Computed values

| formula | symmetry | system | method | remark | result |
|---|---|---|---|---|---|
| monoclinic indium(I) selenide | C2/m | Tl incorporated on the In sublattice (Tl(In)) (next to 4 In and 2 Se), 1 in every 16 substituted | PBEsol | - | unit-cell parameter a 11.91 Å; lattice constant b 4.355 Å; unit-cell edge length c 7.958 Å; average distance from the dopant site to its 6 nearest neighbors 3.186 Å; change in average atomic volume 0.420 % |
| tetragonal Cu1 Fe1 O1 | P4/nmm | freestanding sheet, 2L | optB86b-vdW | not the ground state | magnetic moment per atom 1.08 Bohr magnetons per atom |
| cubic Co2 Mg1 Zr1 | Fm-3m | - | r²SCAN+rVV10 | - | ΔEf -0.07 eV/atom |
| tetragonal Cu1 Ti1 W1(100) slab | P4/nmm | 6.3 Å slab | r2SCAN | - | calculated band-gap energy 0.00 eV |
| Cs2AuCdO | P-1 | neutral Au-on-Cd antisite, 30-atom cell | HSE06 | - | N(E) within ~0.4 eV of EF 0.114 states/eV per atom |
| monoclinic Al5 Ba1 Mg7 | Cm | - | HSE06 | - | N(E) within ~0.4 eV of EF 0.330 states/eV per atom |
| tetragonal Hf4 Ir1 Ru3(100) slab | I4/mmm | 9.1 Å slab | PBEsol | - | N(E) within ~0.2 eV of EF 0.539 states/eV per atom |
| monoclinic Pt1 S1 Te1 | C2/m | neutral Pt-site vacancy (V(Pt)), calculated in a cell of 36 atoms | HSE06+D3(BJ) | - | N(E) within ~0.4 eV of EF 0.147 states/eV per atom |